Within r²SCAN+rVV10, BiSb3Te3S3 (Cm, #8) is found to have a ρ of 5.88 g/cm^3. Within r2SCAN, ZnNi2Nb (Pmmn, #59) is found to have a shear modulus of 45.0 GPa, a Young's modulus E of 125 GPa, a Poisson's ratio σ of 0.39, a ρ of 8.87 g/cm^3, an inverse volume compressibility of 192 GPa and a universal elastic anisotropy index of 3.7. Within r²SCAN+rVV10 shifted to the HSE06 gap, HoRb3Sb2Te6 (C2/m, #12) is found to have a n(0) of 3.15, an optical dielectric constant of 9.93, a n at 589 nm of 5.28, an optical anisotropy Δn in the long-wavelength limit of 0.461, a birefringence at a wavelength of 589 nm of 2.681 and an energy at which direct absorption first reaches 1 per micrometre of 2.04 eV. Within r²SCAN+SOC, PaTl2LiTe4 (P2/m, #10) is found to have a spin-orbit-induced spin splitting in the valence band of 0.00 meV, a spin-splitting parameter α of the valence band of 0.00 eV Å, a spin-splitting energy ΔE (CB) of 0.00 meV and a k-linear conduction-band spin-splitting coefficient of 0.00 eV Å. W4Mn4La3Sr5O24 (P1, #1) was studied in r²SCAN+U, where its energy above hull (E_hull) equals 17 meV atom⁻¹ and its ρ equals 6.96 g/cm^3. SnNi3Ca2Ge (Pmma, #51) was studied in r2SCAN, where its CIE 1976 lightness equals 79, its redness (a*) equals -2, its CIELAB b* equals 5 and its C* equals 5. YTl3Cl6 (C2, #5) was studied in r²SCAN+rVV10 shifted to the HSE06 gap, where its refractive index at 589 nm normal to the ab plane equals 1.86, its nb(589 nm) equals 1.92 and its index of refraction along a at a wavelength of 589 nm equals 1.92. Within r2SCAN, Al5Ba5P (P-6m2, #187) is found to have a CIE 1976 lightness of 75, a redness (a*) of 2, a CIELAB b* of 1 and a C* of 2.